According to DD-PBE0 on HSE06 geometries, Li in an interstitial position in baddeleyite-type hafnium oxide (charge 0, spin 1/2, about C1 symmetry, nucleus: Li with 5 O at 1.82 to 2.11 Å and 2 Hf at 2.43 to 2.60 Å, part of the defect, 2.43 Å from the atom with the most spin) (remark: this charge is never the stable one) has an isotropic hyperfine constant a(⁷Li) of 0.55 MHz, an axial component b of the ⁷Li hyperfine tensor (A∥ = A$_{iso}$ + 2b) of 0.79 MHz, a quadrupole coupling constant χ(⁷Li) of -0.29 MHz and an atomic spin population (Voronoi partitioning) of 0.008 electrons.

According to PBEsol on HSE06 geometries, Li on Zn's site next to N on O's site in InGaZnO4 in P2/m (Ga and Zn ordered in rows, charge +3, spin 1/2, on the O site with 2 Ga and 2 Zn at a mean 1.99 Å, about C1 symmetry, nucleus: Li with 2 O at 1.74 to 1.80 Å, 1 N at 1.86 Å and 1 Ga at 2.59 Å, part of the defect, 1.86 Å from the atom with the most spin) has an isotropic hyperfine constant a(⁷Li) of 20.7 MHz, an axial component b of the ⁷Li hyperfine tensor (A∥ = A$_{iso}$ + 2b) of 4.39 MHz, a quadrupole coupling constant χ(⁷Li) of -0.34 MHz and an atomic spin population (Voronoi partitioning) of 0.027 electrons.